Simulation summary

Within r2SCAN meta-GGA, LuVOs in Imma is found to have a maximum on-site magnetic moment of 0.60 Bohr magnetons, a J$_{s}$ of 0.00 T, an absolute spin polarisation at the Fermi level of 0.0 % and an energy by which FM order is favored over the best competing order of -12.6 meV per magnetic atom.
UIr$_{2}$B$_{2}$C in I4/mmm was studied in GGA-PBE, where its maximum on-site magnetic moment equals 1.65 Bohr magnetons, its J$_{s}$ equals 0.29 T, its absolute spin polarisation at the Fermi level equals 61 % and its energy by which FM order is favored over the best competing order equals 34 meV per magnetic atom.
La$_{2}$RuN$_{3}$ in Immm was studied in GGA-PBEsol (remark: the magnetic order is undecided), where its maximum on-site magnetic moment equals 0.15 Bohr magnetons, its J$_{s}$ equals 0.00 T, its absolute spin polarisation at the Fermi level equals 0.0 % and its energy by which FM order is favored over the best competing order equals -2 meV per magnetic atom.
Within GGA-PBE, HfCrB$_{4}$ in Cmmm is found to have a maximum on-site magnetic moment of 0.71 Bohr magnetons, a J$_{s}$ of 0.00 T, an absolute spin polarisation at the Fermi level of 0.0 % and an energy by which FM order is favored over the best competing order of -28 meV per magnetic atom.
Within r2SCAN meta-GGA, TaIrAl$_{2}$ in Fm$\bar{3}$m is found to have a maximum on-site magnetic moment of 1.20 Bohr magnetons, a J$_{s}$ of 0.45 T, an absolute spin polarisation at the Fermi level of 73 % and an energy by which FM order is favored over the best competing order of 124 meV per magnetic atom.
Within r2SCAN meta-GGA, TlFeO₂ in I4̄2d is found to have a maximum on-site magnetic moment of 3.49 Bohr magnetons, a J$_{s}$ of 0.00 T and an energy by which FM order is favored over the best competing order of -464 meV per magnetic atom.
Within r2SCAN meta-GGA, MgCoN in P$\bar{6}$m2 is found to have a maximum on-site magnetic moment of 1.47 Bohr magnetons, a J$_{s}$ of 0.00 T and an energy by which FM order is favored over the best competing order of -423 meV per magnetic atom.
Within r2SCAN meta-GGA, Tc2Al2Si in P-3m1 is found to have a maximum on-site magnetic moment of 0.48 Bohr magnetons, a J$_{s}$ of 0.18 T, an absolute spin polarisation at the Fermi level of 54 % and an energy by which FM order is favored over the best competing order of 10.7 meV per magnetic atom.
Within r2SCAN meta-GGA, LiFeSe$_{2}$ in I$\bar{4}$2d is found to have a maximum on-site magnetic moment of 3.50 Bohr magnetons, a J$_{s}$ of 0.00 T and an energy by which FM order is favored over the best competing order of -443 meV per magnetic atom.
Within r2SCAN meta-GGA, AgPt$_{3}$O$_{6}$ in Cmmm (remark: the magnetic order is undecided) is found to have a maximum on-site magnetic moment of 0.23 Bohr magnetons, a J$_{s}$ of 0.06 T, an absolute spin polarisation at the Fermi level of 36 % and an energy by which FM order is favored over the best competing order of -1 meV per magnetic atom.
Within r2SCAN meta-GGA, LiCoAs in F$\bar{4}$3m is found to have a maximum on-site magnetic moment of 2.09 Bohr magnetons, a J$_{s}$ of 0.00 T and an energy by which FM order is favored over the best competing order of -129 meV per magnetic atom.
Pt$_{2}$MnAl in Fm$\bar{3}$m was studied in r2SCAN meta-GGA (remark: the magnetic order is undecided), where its maximum on-site magnetic moment equals 4.03 Bohr magnetons, its J$_{s}$ equals 0.00 T, its absolute spin polarisation at the Fermi level equals 0.0 % and its energy by which FM order is favored over the best competing order equals -3 meV per magnetic atom.
ScHfI6 in R3 was studied in r2SCAN+rVV10 (remark: the magnetic order is undecided), where its maximum on-site magnetic moment equals 0.36 Bohr magnetons, its J$_{s}$ equals 0.04 T, its absolute spin polarisation at the Fermi level equals 100 % and its energy by which FM order is favored over the best competing order equals 2 meV per magnetic atom.
Within r2SCAN meta-GGA, ZrB in Cmcm (remark: the magnetic order is undecided) is found to have a maximum on-site magnetic moment of 0.09 Bohr magnetons, a J$_{s}$ of 0.10 T, an absolute spin polarisation at the Fermi level of 33 % and an energy by which FM order is favored over the best competing order of 3 meV per magnetic atom.
LiNi$_{3}$O$_{4}$ in Pm$\bar{3}$m was studied in r2SCAN meta-GGA, where its maximum on-site magnetic moment equals 1.43 Bohr magnetons, its J$_{s}$ equals 0.00 T, its absolute spin polarisation at the Fermi level equals 0.0 % and its energy by which FM order is favored over the best competing order equals -25 meV per magnetic atom.
Pa$_{2}$O$_{3}$N in P$\bar{4}$m2 was studied in GGA-PBE, where its maximum on-site magnetic moment equals 0.35 Bohr magnetons, its J$_{s}$ equals 0.14 T, its absolute spin polarisation at the Fermi level equals 53 % and its energy by which FM order is favored over the best competing order equals 9 meV per magnetic atom.